Calculated properties

## Ga4S2SeTe, sheet, uniaxial ε = +0.75% along the shortest lattice translation
LDA results
remark: doubtful
ionization energy: 5.8 eV